Simulation summary

When the reaction C7H8N* + H* → toluidine at a full inhibitor layer of p-toluidine (bound by toluidine + OH* → C7H8N* + H2O; 4.2 per nm²) on amorphous HfO2 with 6.7×10¹⁴ OH/cm² (surface cell area 1.19 nm²) is calculated with transition-state theory on optB88-vdW//r²SCAN+rVV10 (remark: r2SCAN+rVV10 missed its lab check on layers' densities and losses; one patch of a glass that a learned potential made), the forward Arrhenius activation energy at 250 °C is 0.54 eV, the log10 k_fwd (k_fwd in s⁻¹) at 250 °C is 7.8, the log10(k_−1/s⁻¹) for the reverse step at 250 °C is 10.7, the Arrhenius activation energy for product desorption into the gas phase at 250 °C is 1.20 eV and the decadic logarithm of the rate constant for release of the gaseous product from the surface in s⁻¹ at 250 °C is 7.4.
We ran transition-state theory on rev-vdW-DF2//r²SCAN+rVV10 on the reaction C4H9S* → C4H8 + SH* at a full inhibitor layer of butanethiol (bound by BuSH → C4H9S* + ½ H2; 5.9 per nm²) on bare Cu(100) (1.01 nm² cell) (remark: r2SCAN+rVV10 missed its lab check on layers' densities and losses; with estimated vibrations) and found that its forward Arrhenius activation energy at 250 °C is 1.46 eV, its log10 k_fwd (k_fwd in s⁻¹) at 250 °C is -0.6 and its log10(k_−1/s⁻¹) for the reverse step at 250 °C is 8.6.
When the reaction C3H10NSi* → CH3* + C2H7NSi* at a full inhibitor layer of hexamethyldisilazane (bound by SiMe3(NHSiMe3) → SiC3H10N* + SiC3H9*; 1.3 per nm²) on bare Mo(110) (1.54 nm² cell) is calculated with transition-state theory on rev-vdW-DF2//r²SCAN+rVV10 (remark: r2SCAN+rVV10 missed its lab check on layers' densities and losses; with estimated vibrations), the forward Arrhenius activation energy at 250 °C is 0.80 eV, the log10 k_fwd (k_fwd in s⁻¹) at 250 °C is 4.8 and the log10(forward TOF / s⁻¹) at 250 °C, without the back reaction is 4.8.
We ran transition-state theory on optB88-vdW//r²SCAN+rVV10 on the reaction C4H7O* → C4H6O + H* at a full inhibitor layer of butanal (bound by butanal → C4H7O* + ½ H2; 5.4 per nm²) on bare (111) face of platinum (surface cell area 1.67 nm²) (remark: r2SCAN+rVV10 missed its lab check on layers' densities and losses; the reference surface relaxed to a lower form) and found that its forward Arrhenius activation energy at 250 °C is 1.01 eV, its log10 k_fwd (k_fwd in s⁻¹) at 250 °C is 3.1 and its log10(k_−1/s⁻¹) for the reverse step at 250 °C is 7.1.
When the reaction C5H14NSi* → CH2* + C4H12NSi* at a full inhibitor layer of (dimethylamino)trimethylsilane (bound by SiMe3(NMe2) → SiC5H14N* + ½ H2; 2.0 per nm²) on bare (110) face of tungsten (surface cell area 1.48 nm²) is calculated with transition-state theory on r²SCAN+rVV10 (remark: this method missed its lab check on layers' densities and losses; with estimated vibrations), the forward Arrhenius activation energy at 250 °C is 0.15 eV, the log₁₀(A_f/s⁻¹) at 250 °C is 12.5, the log10 k_fwd (k_fwd in s⁻¹) at 250 °C is 11.0 and the log10(forward TOF / s⁻¹) at 250 °C, without the back reaction is 11.0.
We ran transition-state theory on rev-vdW-DF2//r²SCAN+rVV10 on the reaction C5H9O2* → C5H9O* + O* at a full inhibitor layer of pivalic acid (bound by tBuCOOH → C5H9O2* + ½ H2; 3.9 per nm²) on bare TiN(100) slab (surface cell area 1.78 nm²) (remark: r2SCAN+rVV10 missed its lab check on layers' densities and losses; with estimated vibrations) and found that its forward Arrhenius activation energy at 250 °C is 1.99 eV, its log10 k_fwd (k_fwd in s⁻¹) at 250 °C is -5.8 and its log10(forward TOF / s⁻¹) at 250 °C, without the back reaction is -5.8.
We ran transition-state theory on r²SCAN+rVV10 on the reaction C6H17N2Si* → CH2* + C5H15N2Si* at a full inhibitor layer of bis(dimethylamino)dimethylsilane (bound by SiMe2(NMe2)2 → SiC6H17N2* + ½ H2; 1.9 per nm²) on bare Ru(0001) (1.57 nm² cell) (remark: this method missed its lab check on layers' densities and losses; with estimated vibrations) and found that its forward Arrhenius activation energy at 250 °C is 0.17 eV, its log₁₀(A_f/s⁻¹) at 250 °C is 12.8, its log10 k_fwd (k_fwd in s⁻¹) at 250 °C is 11.1 and its log10(forward TOF / s⁻¹) at 250 °C, without the back reaction is 11.1.
When the reaction C4H9S* → C4H8 + SH* at a full inhibitor layer of butanethiol (bound by BuSH → C4H9S* + H*; 5.1 per nm²) on pristine C54-TiSi2(001) (surface cell area 1.57 nm²) is calculated with transition-state theory on r²SCAN+rVV10 (remark: this method missed its lab check on layers' densities and losses; the slab has a lower form; with estimated vibrations), the forward Arrhenius activation energy at 250 °C is 1.62 eV, the log₁₀(A_f/s⁻¹) at 250 °C is 13.7, the log10 k_fwd (k_fwd in s⁻¹) at 250 °C is -1.9, the log10(k_−1/s⁻¹) for the reverse step at 250 °C is 7.3, the Arrhenius activation energy for product desorption into the gas phase at 250 °C is 0.47 eV and the log10(ν_des / s⁻¹) of the gaseous product at 250 °C is 17.0.